Calculated properties

DFT-PBEsol run on rhombohedral Sc4HfAl2 (space group R-3m), (10-11) surface plane, 4.1 Å film finished: density of states within about 0.2 eV of the Fermi energy = 1.843 states/eV per atom
BEEF-vdW run on tetragonal YPdBC (space group P4/nmm), (100) surface plane, 5.6 Å film finished: density of states within about 0.2 eV of the Fermi energy = 0.368 states/eV per atom
DFT-HSE06 run on tetragonal Ti5RhSb2 (space group I4/mcm), (101) surface plane, 9.2 Å film finished: density of states within about 0.2 eV of the Fermi energy = 0.630 states/eV per atom
PBEsol+D3(BJ) run on BaZnIn3 (space group I4mm), (100) surface, 7.1 Å film (remark: doubtful) finished: density of states within about 0.2 eV of the Fermi energy = 0.714 states/eV per atom
DFT-HSE06 run on tetragonal Y5PtSe4 (space group I4/mmm) (remark: doubtful) finished: density of states within about 0.2 eV of the Fermi energy = 0.374 states/eV per atom
optB86b-vdW run on Cr4Ni (space group Fmmm), (010) surface, 7.7 Å film finished: density of states within about 0.2 eV of the Fermi energy = 1.208 states/eV per atom
DFT-r2SCAN run on tetragonal ZrTaSi (space group I4/mmm), (001) surface plane, 14.6 Å film (remark: doubtful) finished: density of states within about 0.2 eV of the Fermi energy = 0.537 states/eV per atom
r²SCAN+D3(BJ)+SOC run on orthorhombic Ti2GeSi3 (space group Pmm2), (110) surface plane, 9.0 Å film (remark: doubtful) finished: density of states within about 0.2 eV of the Fermi energy = 0.569 states/eV per atom
DFT-PBEsol run on rhombohedral copper aluminum diselenide (CuAlSe2) (space group R3m) finished: density of states within about 0.2 eV of the Fermi energy = 0.093 states/eV per atom
DFT-PBEsol run on Fe4Ni, (10-11) film, about 8 Å thick ({733} on the underlying cubic axes), with Cu for the outermost Fe finished: density of states within about 0.2 eV of the Fermi energy = 1.012 states/eV per atom, spin polarisation near the Fermi level = -42.06 %, maximum spin magnetic moment on a single atom = 2.766 μB
DFT-r2SCAN run on Ru3Ga2Al (space group Cmmm), (100) surface, 4.2 Å film finished: density of states within about 0.2 eV of the Fermi energy = 1.288 states/eV per atom
DFT (LDA) run on rhombohedral SrCu (space group R-3m) finished: density of states within about 0.2 eV of the Fermi energy = 0.577 states/eV per atom